First-principles data

* gaseous Ta(OH): ωB97M(2)//PBE0-D3(BJ) (remark: spin-orbit coupling is treated only roughly) energy of the quintet relative to the triplet 47.8 kJ/mol, ΔE(BS singlet − triplet) 35.5 kJ mol⁻¹